First-principles data

Calculations on CuAu$_{2}$AgIn$_{2}$ (No. 160) with DFT (r2SCAN) yield a cell volume per atom of 21.0 Å³ per atom.